DFT results

With HSE06 on r²SCAN geometries, we obtain for an O atom (neighbours Zn at 2.02 Å (which has 4 O), In at 2.20 Å (5 O), In at 2.26 Å (4 O), In at 2.28 Å (6 O); 2.2 Å from the defect) at an O vacancy (charge +1; the missing O was bonded to 3 In and 1 Ga; nearest metals In at 1.6 Å, Ga at 2.0 Å, In at 2.5 Å, In at 2.7 Å and Zn at 3.3 Å) in amorphous phase of In-Ga-Zn-O with 3:2:1 cation stoichiometry (remark: a learned potential made the glass; it may ionize in a larger cell; this form is never the stable one in HSE06) a local s spin magnetization inside the PAW sphere of 0.012 electrons and a p-projected spin density integrated over the atomic PAW sphere of 0.015 electrons.
Calculations on the reaction Ru(C2H5)Cp(CO)2* → RuCp(CO)2* + C2H5* on Ru(0001) precovered with 10.1 O per nm² (1.59 nm² cell) with RPBE//rev-vdW-DF2 (remark: it binds differently on the clean surface; the top lies below the separated reactants or products) yield a transition-state energy relative to that on the clean surface, both referenced to the gas phase of 1.10 eV.
Calculations on a vacuum-separated HfO2 (001) slab containing 6 cation layers and constructed from the monoclinic structure (space group P21/c) (ε∥ = +3% (biaxial), no surface passivation) with one-shot HSE06 on r²SCAN+rVV10 orbitals and geometries (remark: not checked against measurements) yield a specific surface energy (mean of both faces, relative to the equally strained crystal) of 1.57 J/m^2, an E − E_bulk(monoclinic P21/c, unstrained) of 538.2 meV per cation and a parent-crystal energy at the film's strain, referenced to the bulk monoclinic P21/c phase at zero strain of 82.3 meV per cation.
With ωB97M-V//r²SCAN+rVV10, we obtain for SiMe3(NMe2) adsorbed on amorphous SiO2 with 2.1 OSiMe3 and 2.1 OH per nm² (undissociated, 0.69 molecules/nm²) (remark: not checked against measurements; one small patch, and a learned potential made the glass; the surface is metastable, as it has a lower form) an electronic adsorption energy ΔE_ads, exothermic negative of -0.67 eV.
Calculations on the gas-phase reaction SiH3OH → SiHOH + H2 with r²SCAN-D4//PBE0-D3(BJ) (remark: the same calculation in ωB97M-V missed its lab check on main-group barriers) yield an enthalpy of activation at 298 K for a single step of 250.4 kJ/mol.
With one-shot HSE06 on r²SCAN+rVV10 orbitals and geometries, we obtain for a vacuum-separated Hf0.5Zr0.5O2 (-111) slab containing 6 cation layers and constructed from the monoclinic structure (space group P21/c) (Hf and Zr in alternate planes, bare, doped with 2 La for Hf and 1 O vacancy per 44 Å² cell, dopants in the outermost cation layer) (remark: the same calculation in r2SCAN+rVV10 missed its lab check) an E_seg vs. slab center (negative favors segregation) of -1.537 eV per La.
With PBEsol (partly with r²SCAN force constants) + T-matrix and Boltzmann transport, we obtain for Ge on Al's site in alpha-Al2O3 (space group R-3c) (charge -3, Ge relaxed off the site, no free-carrier scattering, averaged over directions) (remark: the same calculation in r2SCAN missed its lab check on dopants that give free carriers; the defect's scattering is probably a little low; may not be converged in the phonon mesh) a threshold defect concentration (10% decrease in lattice thermal conductivity κ_lat, 300 K) of 1e+19 per cm³ and a threshold defect concentration (50% decrease in lattice thermal conductivity κ_lat, 300 K) of 1.5e+20 per cm³.
With B2GP-PLYP-D3(BJ)//ωB97X-D3(BJ), we obtain for the gas-phase dissociative ionization e⁻ + SbCl2(SMe) → SbCl(SMe) + Cl⁺ + 2 e⁻ (remark: not checked against measurements) a thermodynamic energy threshold E_thr at 0 K of 16.24 eV.
Calculations on [Co(C2H4NO2)(OH)(H2O)3] in water (octahedral, quartet, ligand bound by 1 amine N and 1 carboxyl O; ligand, in any protonation state: glycinate) with B3LYP-D4/C-PCM with no outer waters yield a highest vibrational wavenumber in the harmonic approximation of 3838 cm^-1.
Calculations on the process CF3O(g) + e⁻ → CF3(g) + O⁺(g) + 2e⁻ (parent molecule: trifluoromethoxy radical) with ωB97M-V//ωB97X-D3(BJ) (remark: not checked against measurements; unsure, as CCSD(T) disagrees) yield a thermodynamic energy threshold E_thr at 0 K of 18.08 eV.
With HSE06 hybrid DFT, we obtain for a H_{Te} center in alpha-arsenic tritelluride (4i lattice site, nearest-neighbour shell of 3 As atoms, mean separation 2.80 Å) (remark: a lower state may be missing; spin-orbit coupling matters here, and is left out; a charge may not be stable; this method missed its lab check) a (+1/-1) defect level above the top of the valence band of 0.66 eV and a (+1/-1) defect level below the bottom of the conduction band of 0.10 eV.
Calculations on an O atom (bonded to 1 In and 3 Zn; 3.27 Å from the defect) at an O vacancy holding one H (charge +1; as H on metal; the missing O was bonded to 4 In; nearest metals In at 2.1 Å, In at 2.2 Å, In at 2.2 Å, In at 2.4 Å and Zn at 3.5 Å) in non-crystalline In-Zn oxide of metal composition In:Zn = 1:1 with r2SCAN meta-GGA (remark: such values missed their lab check; a learned potential made the glass) yield an oxygen-17 quadrupolar coupling C_Q of -3.86 MHz and an asymmetry parameter η of the electric field gradient tensor of 0.86.
With r²SCAN+rVV10, we obtain for adsorbed Ir cluster of size n = 3 on Cu(111) (most stable three-dimensional or standing geometry) a minimum Ir–Ir distance within the cluster of 2.37 Å, a d_min(Cu_surf) of 2.40 Å, a Bader charge transfer from the cluster to the support (positive when the cluster loses electrons) of -0.51 e, a net spin magnetisation of the cluster by Hirshfeld partitioning of 2.2 Bohr magnetons and a binding energy of the cluster to the surface, relative to the free cluster in the same frozen geometry (positive if bound) of 6.42 eV.
Calculations on a Sb_{Al} center in zinc-blende aluminum arsenide (space group F-43m, cubic) (q = +2, n_def = 1 × 10²⁰ cm⁻³, no scattering by free carriers) with r²SCAN + T-matrix and Boltzmann transport (remark: this method missed its lab check on dopants that give free carriers; the defect's scattering is probably a little low) yield a ⟨τph-def⁻¹⟩ at 0.5 THz of 0.031 ns⁻¹, a ⟨τph-def⁻¹⟩ at 1 THz of 0.72 ns⁻¹, a ⟨τph-def⁻¹⟩ at 1.5 THz of 6.7 ns⁻¹, a ⟨τph-def⁻¹⟩ at 2 THz of 59 ns⁻¹, a ⟨τph-def⁻¹⟩ at 3 THz of 78 ns⁻¹ and a ⟨τph-def⁻¹⟩ at 4 THz of 46 ns⁻¹.
With ωB97M-V//ωB97X-D3(BJ), we obtain for the gas-phase dissociative ionization e⁻ + ScH(NHMe)2 → ScH(NHMe)⁺ + NHMe + 2 e⁻ (remark: not checked against measurements) a thermodynamic energy threshold E_thr at 0 K of 10.01 eV.
With HSE06 on r²SCAN+rVV10 geometries, we obtain for Te-doped t-ZrO2 (P42/nmc, 6.25% Te on cation sites) (zero stress, one Zr30Te2O64 special quasirandom structure (SQS)) (remark: not checked against measurements) a calculated E_gap (counting any defect levels) of 4.61 eV.